First-principles data

Calculations on grandidierite (MgAl3SiO6(BO3)) with r²SCAN shifted to the HSE06 gap yield an onset of direct absorption at 1 per μm of 7.47 eV, a calculated onset above band gap of 0.72 eV, an onset of direct absorption at 10 per μm of 8.46 eV, a direct absorption at 589 nm of 0.00 per μm and an efficiency of an ideal solar cell 0.5 μm thick by direct absorption of 0.0 %. Calculations on C16H24Br2O8 (P-1) with r²SCAN+rVV10 shifted to the HSE06 gap yield an onset of direct absorption at 1 per μm of 4.17 eV, a calculated onset above band gap of 0.01 eV, an onset of direct absorption at 10 per μm of 4.17 eV, a direct absorption at 589 nm of 0.00 per μm and an efficiency of an ideal solar cell 0.5 μm thick by direct absorption of 0.0 %.